DFT results

formula  symmetry  system  method  remark  result
bare In0.5Ga0.5As(110)  -  etch step CHF3(g) → CHF2 (on 1 As) + F (on 1 Ga) (CHF3 breaking its C-F bond), 1.46 nm² cell  transition-state theory on HSE06-D3(BJ)//r2SCAN+rVV10  not checked against measurements; the alloy is an ordered stand-in  log₁₀ of the barrier-crossing rate (s⁻¹ per free site) from the gas phase at 25 °C and 1 Torr -17.9; log₁₀ of the barrier-crossing rate (s⁻¹ per free site) from the gas phase at 250 °C and 1 Torr -9.5; log₁₀ of the barrier-crossing rate (s⁻¹ per free site) from the gas phase at 600 °C and 1 Torr -4.8; log10(k/s⁻¹) for barrier crossing from the adsorbed state at 25 °C -11.6; log10(k/s⁻¹) for barrier crossing from the adsorbed state at 250 °C -1.6; log10(k/s⁻¹) for barrier crossing from the adsorbed state at 600 °C 3.7
Co(iPr-dad) adsorbed on Co/Si-terminated CoSi(100) precovered with 15.4 Si per nm²  -  1.56 nm² cell, iPr-dad: 1,4-diisopropyl-1,4-diazabutadiene  r2SCAN+rVV10//rev-vdW-DF2  the same calculation in rev-vdW-DF2 missed its lab check on clean surfaces; the surface itself rearranges; the layer rearranges into a higher form than its reference, and a lower one may exist; the energy of spin polarization is rev-vdW-DF2's; the layer is metastable; the slab's lower magnetic state isn't used  coverage-induced change in adsorption energy from the clean surface (positive if weaker) -0.65 eV
alpha-quartz SiO$_{2}$  P3$_{2}$21  complex of substitutional N on the O site and an interstitial Na atom, charge -1, spin 1/2, about C1 symmetry, nucleus: N with 2 Si at 1.62 to 1.63 Å and 1 Na at 2.28 Å, part of the defect, 4.49 Å from the atom with the most spin  HSE06  this charge is never the stable one  nitrogen-14 hyperfine interaction tensor eigenvalue closest to zero 0.64 MHz; nitrogen-14 hyperfine interaction tensor eigenvalue with the middle absolute value 0.65 MHz; largest-magnitude principal component of the nitrogen-14 hyperfine interaction 1.34 MHz; core-polarization correction to the ¹⁴N Fermi-contact hyperfine coupling -0.13 MHz
the reaction MoO2Br2* → MoOBr2* + O* on Mo(321) precovered with 12.6 NH per nm²  -  1.11 nm² cell  harmonic transition-state theory on optB88-vdW//rev-vdW-DF2  the same calculation in rev-vdW-DF2 missed its lab check on clean surfaces' barriers; the barrier may be far too high, as the top wasn't joined to the reactant; no saddle, as the path falls straight to the products; may be too fast, as any rise to the separated fragments isn't counted  log10 of the probability of reaction per impinging gas molecule at 300 °C, provided the layer does not block it 0.0
wurtzite GaN  P6$_{3}$mc  complex of substitutional Fe on the Ga site and an interstitial F atom, spin state with total moment 3 μB for defect charge +1 and 4 μB for defect charge 0, metastable form of the defect at charge +1  DD-r2SCAN  the same atoms are lower as another defect; the pair isn't bound at some charges; such values missed their lab check  vertical emission energy for radiative electron capture at charge state +1 3.02 eV; vertical photoionization energy for hole emission from charge state +1 0.67 eV
tin substituting for indium together with added fluorine near the amorphous HfO$_{2}$/amorphous In$_{2}$O$_{3}$ interface  -  0.3 Å deep in a-In$_{2}$O$_{3}$, measured from interface 1  HSE06  one site in one model; this method missed its lab check  isotropic part of the 17O hyperfine tensor at the atom with the largest spin, charge state +1 -69.1 MHz
amorphous In-Zn-O with In:Zn = 1:1  -  O atom (bonded to 3 In and 1 Zn; 2.86 Å from the defect) at interstitial H (charge +1; as a hydroxyl; nearest metals Zn at 2.5 Å, In at 2.6 Å, In at 2.6 Å, In at 2.7 Å and In at 3.1 Å)  LAK on r2SCAN geometries  such values missed their lab check; a learned potential made the glass; includes a lasting rearrangement of the glass  electric quadrupole coupling constant C_Q of the O-17 nucleus -2.83 MHz
one Nb atom on free-standing monolayer 1H-MoSe2 with O in place of one Se of the upper face  -  -  r2SCAN+rVV10  this method missed its lab check; the highest hop lies on one face, not in the crossing  saddle-point energy for permeation relative to the free atom -1.81 eV; energy relative to bulk Nb at the transition state for passing through 4.95 eV; energy at the top of the pass-through path measured from the adatom state on the pristine monolayer 0.38 eV
WSi$_{2}$  I4/mmm  dissolved Ga, rich limits from the elemental reference phases or the onset of spontaneous vacancy formation, neglecting secondary compound phases  r2SCAN  this method missed its lab check; may not be converged with the cell's size; this route is in doubt  equilibrium activation energy for diffusion by the Si vacancy mechanism, relative to its most stable site (W-rich limit) 2.44 eV; equilibrium activation energy for diffusion by the Si vacancy mechanism, relative to its most stable site (Si-rich limit) 2.91 eV
amorphous GeS2  -  one NH3 molecule, at one cell's bottleneck, in a ring of 9 Ge and 9 S atoms, centred 2.21 Å from the nearest atom of the undisturbed glass, closest contact N to Ge 2.17 Å  PBE0-D3(BJ) on r2SCAN+rVV10 geometries  not checked against measurements; a learned potential made the glass; a lower path may be missing; the top is approximate, as no saddle converged  overall permeation barrier along the optimal minimum-energy path (MEP) through the glass, referenced to the isolated gas species -0.14 eV; diffusion activation energy E$_{D}$ (maximum along the most favourable pathway through the glass, measured from the most stable site) 1.17 eV
am-In$_{2}$O$_{3}$  -  In atom (bonded to 6 O at 2.12 to 2.53 Å), sample 5, generated by quenching, no defect introduced  LAK on r2SCAN geometries  such values missed their lab check, which had only other elements; a learned potential made the glass  C_Q(¹¹⁵In) -153 MHz
aqueous [Y(C5H7O2)(OH)(H2O)5]⁺  -  square antiprismatic, singlet, ligand bound by 2 carbonyl O; ligand, in any protonation state: acetylacetonate  ωB97M-V/SMD//B3LYP-D4 with no outer waters  -  HOMO energy -8.746 eV; E$_{LUMO}$ (possibly a diffuse state) 0.461 eV; solvation energy ΔE$_{solv}$ in implicit solvent -326.7 kJ mol⁻¹; dipole moment relative to the centre of mass 8.19 D
MgO  Fm$\bar{3}$m  substitutional Au on the Mg site, charge 0, spin 1/2, about D4h symmetry, nucleus: Mg with 6 O at 2.09 to 2.12 Å, 2.99 Å from the atom with the most spin, mean of 4 alike  PBEsol on HSE06 geometries  the isotropic part lacks core polarization  isotropic HFCC of magnesium-25 0.79 MHz; ²⁵Mg axial hyperfine parameter b (A∥ = a + 2b) -0.10 MHz
amorphous In-Ga oxide (In:Ga = 1:2)  -  O atom (bonded to 2 In and 1 Ga; 3.03 Å from the defect) at interstitial H (charge -1; as H on metal; nearest metals Ga at 1.6 Å, In at 2.5 Å, Ga at 2.7 Å, Ga at 2.8 Å and In at 3.5 Å)  r2SCAN  such values missed their lab check; a learned potential made the glass; usually not the lowest form at this charge; includes a lasting rearrangement of the glass  electric quadrupole coupling constant C_Q of the O-17 nucleus 4.00 MHz; η (EFG) 0.73
amorphous oxide with a metal composition of In:Ga:Zn = 3:2:1  -  O atom (bonded to 1 In, 1 Ga and 2 Zn; 2.87 Å from the defect) at an O vacancy (charge 0; the missing O was bonded to 1 In, 1 Ga and 2 Zn; nearest metals Ga at 1.7 Å, Zn at 2.0 Å, In at 2.4 Å, Zn at 2.5 Å and Ga at 3.2 Å)  r2SCAN  not checked against measurements; a learned potential made the glass; with the core hole its sign may differ  O 1s binding energy shift without final-state effects, relative to the O average in the defect-free film -0.38 eV; initial-state O 1s core-level binding energy shift relative to the same atom in the defect-free structure 0.19 eV
amorphous Ga-Zn-O with Ga:Zn = 5:1  -  Ga atom (bonded to 4 O at 1.81 to 1.93 Å), sample 4, generated by quenching, no defect introduced  LAK on r2SCAN geometries  such values missed their lab check; a learned potential made the glass  ⁷¹Ga C_Q 19.7 MHz
amorphous Ga-Zn-O with Ga:Zn = 1:1  -  36 Zn atoms, sample 8, generated by quenching, no defect introduced  r2SCAN with semicore states  such values missed their lab check; a learned potential made the glass  mean absolute ⁶⁷Zn NQCC (C_Q) over all Zn nuclei 21.9 MHz; mean zinc-67 quadrupolar coupling magnitude C_Q for the 29 atoms with 4 oxygen nearest neighbours 22.0 MHz; mean zinc-67 quadrupolar coupling magnitude C_Q for the 7 atoms with 5 oxygen nearest neighbours 21.5 MHz
(La, Na) co-doped BaTiO$_{3}$ perovskite (1 La and 1 Na on Ba sites per 8 f.u.)  -  lowest-energy configuration found, zero stress, space group Cm, pseudocubic axes with a ≤ b ≤ c  LDA  not checked against measurements; includes local shifts around the defects  polar displacement parallel to a averaged over titanium sites 0.041 angstrom; average Ti polar off-centering along b 0.071 angstrom; mean polar off-centring of titanium along the c axis 0.071 angstrom
dissociation of adsorbed N2H4 into adsorbed NH2NH and H on CH2CHCHCH2-precovered Ru(0001) (2.0 CH2CHCHCH2 per nm²)  -  simulation cell of 1.02 nm² in the surface plane  harmonic transition-state theory on RPBE//rev-vdW-DF2  any barrier to entering the layer is left out  log10 of the probability of reaction per impinging gas molecule at 300 °C, provided the layer does not block it -8.0
water attack on cluster-modeled SiO$_{2}$ (Si(OH)$_{2}$F-OSiH$_{3}$) with Si-O bond rupture in aqueous solution  -  in neat water with 6 additional explicit waters, associative route  ωB97M-V/C-PCM//B3LYP-D4  this method missed its lab check  Gibbs energy of activation at 25 °C taken as the largest increase from the reactants or any preceding minimum 54.8 kJ mol⁻¹; log10(k$_{Eyring}$/s⁻¹) per bond at 25 °C in pure water 3.2
c-BAs  -  interstitial Mn atom, minimum-energy geometry along the jump path  PBEsol  not checked against measurements  lowest principal elastic dipole moment at charge +1 and E$_{F}$ = E$_{v}$ (positive sign: defect expands the lattice) 9.4 eV; intermediate principal component of the defect elastic dipole in charge state +1, Fermi energy at the valence-band maximum, positive for a defect that expands the host 10.0 eV; elastic dipole tensor, max. principal value (q = +1, E$_{F}$ at VBM, > 0 for expansion) 10.0 eV
pristine p(2×2)-reconstructed Si(100) with buckled dimers  -  N atom (in C2H6N; bonded to 2 C, and to Si of the surface) of the adsorbed product of the step Ti(NMe2)4 → Ti(NMe2)3* + NMe2*, adsorption density 0.85 nm⁻²  r2SCAN ΔSCF on r2SCAN+rVV10 geometries  not checked against measurements; the product may have lower forms  ΔBE(N 1s) vs. N bonded to 2 C and Ti in Ti(NMe2)4(g) 0.50 eV; initial-state part of the N 1s shift (relative to N bonded to 2 C and Ti in gaseous Ti(NMe2)4) 1.80 eV; final-state (screening) part of the N 1s shift (relative to N bonded to 2 C and Ti in gaseous Ti(NMe2)4) -1.30 eV
first TS of the aqueous SiH$_{2}$(GeH$_{3}$)-GeH$_{3}$ + HF reaction (Si-Ge bond breaking, cluster model of SiGe)  -  2 further explicit waters, etchant at 1 mol/L, associative path; at this point: Si-F forms and 2 H transfers  B3LYP-D4/C-PCM  -  r(Si–Ge_leaving) 2.593 angstrom; modulus of the imaginary frequency ω$_{i}$ 79 1/cm; forming Si–F bond distance 1.775 angstrom; bond angle between the attacking and departing groups 171 deg
c-BN  -  interstitial Ag atom, minimum-energy geometry along the jump path  r2SCAN  not checked against measurements  relaxation volume in charge state +1 with the Fermi level at the valence band maximum 22.5 Å³; relaxation volume in charge state +1 with the Fermi level at the conduction band minimum 23.0 Å³
reaction Al(dmap)(CH3)2* → Al(dmap)(CH3)* + CH3* on Al-terminated θ-CuAl2(001) precovered with 3.3 dmap per nm²  -  1.83 nm² cell, dmap: 1-dimethylamino-2-propoxide  rev-vdW-DF2  the surface itself rearranges; the layer rearranges into a higher form than its reference, and a lower one may exist  transition-state Al–C bond length for the bond being broken 2.55 angstrom; ν$_{imag}$ of the transition state (magnitude, slab frozen) 77 1/cm; change in forward activation energy on including zero-point energy -0.01 eV
an extra Ir atom in amorphous Ta2O5  -  charge +3, mean over cells' lowest sites  r2SCAN  a learned potential made the glass  Bader partial charge of iridium 1.48 e; total magnetization 0.0 μB
monoclinic HfO$_{2}$  -  complex of substitutional Sc on the Hf site and substitutional W on the Hf site, q = 0, S = 1/2, approximately C1 symmetry  HSE06  -  net unpaired spin on all hafnium atoms combined 0.03 electrons; net unpaired spin on all oxygen atoms combined 0.21 electrons; net unpaired spin on all scandium atoms combined 0.00 electrons; net unpaired spin on all tungsten atoms combined 0.76 electrons
hydrogenated amorphous Si network (H$_{12}$Si$_{108}$) in which 10% of the atoms are H  -  reaction Si-H + NH3 → Si-NH2 + H2 of one molecule with one Si-H bond, at the bond with the lowest-energy activated complex found  rev-vdW-DF2 on r2SCAN+rVV10 geometries  barely checked against measurements; a learned potential made the glass; probably about 0.2 eV too low, to judge by coupled cluster on molecules  activation barrier ΔE‡ referenced to the molecule's most stable precursor state at the bond 0.55 eV
wurtzite AlN  P6$_{3}$mc  complex of substitutional C on the N site and substitutional Zn on the Al site, charge -1, spin 1/2, about C3v symmetry, nucleus: Al with 4 N at 1.85 to 1.90 Å, 3.74 Å from the atom with the most spin, mean of 6 alike  PBEsol on HSE06 geometries  -  ²⁷Al C$_{Q}$ -3.80 MHz; N↑ − N↓ in the atom's Voronoi cell 0.000 electrons
scission of surface-bound Pt(CH$_{2}$)(CH$_{3}$)(CO)$_{2}$ into surface-bound Pt(CH$_{3}$)(CO)$_{2}$ and CH$_{2}$ on Pt(111)  -  -  harmonic transition-state theory on optB88-vdW//rev-vdW-DF2  the same calculation in rev-vdW-DF2 missed its lab check on barriers; a ligand is bound by another atom than usual; the barrier may be far too high, as the path may not begin at the reactant's lowest pose  lg(k$_{rev}$/s⁻¹) at 300 °C, site-normalised, unit coverages 9.3
CH$_{2}$* on hfac-precovered Rh(111) (1.3 hfac/nm²)  -  1.57 nm² cell, hfac: hexafluoroacetylacetonate  optB88-vdW//rev-vdW-DF2  the same calculation in rev-vdW-DF2 missed its lab check on clean surfaces; the clean surface's cell may differ in width  coverage-induced change in adsorption energy from the clean surface (positive if weaker) -0.03 eV
anatase TiO$_{2}$  -  complex of substitutional Al on the Ti site and substitutional Y on the Ti site, charge -2, atom: Y with 6 O at 2.10 to 2.25 Å, part of the defect  r2SCAN  -  ground-state Bader charge of Y 2.21 e